A 2D form of SnHgSe2 (2L, θ = 180°, Se atop Sn) was studied in DFT (LDA) (remark: doubtful: the gap is so narrow that the bands may be crossed or inverted), where its calculated lowest direct bandgap equals 0.226 eV. A 2D form of ZrSeHI (2L, parallel, top-layer Se over bottom-layer H) was studied in HSEsol, where its calculated lowest direct bandgap equals 0.964 eV. A 2D form of CaTlSCl (2L, parallel, top-layer Tl over bottom-layer Ca) was studied in DFT-HSE06, where its calculated lowest direct bandgap equals 1.884 eV. A 2D form of Pb2Bi2S5 was studied in GLLB-SC, where its calculated lowest direct bandgap equals 1.821 eV. A 2D form of SiP (2L, θ = 180°, P atop Si) was studied in HSEsol, where its calculated lowest direct bandgap equals 2.672 eV. Within r2SCAN+D3(BJ), a 2D form of LuOBr (2L, parallel, top-layer Br over bottom-layer Lu) is found to have a calculated lowest direct bandgap of 4.486 eV. Within HISS, a 2D form of ordered Ga0.5Al0.5Se0.5S0.5 is found to have a calculated lowest direct bandgap of 3.901 eV. A 2D form of PbAt2 (bilayer, 0° twist, At over deeper-lying At) was studied in TASK, where its calculated lowest direct bandgap equals 3.192 eV.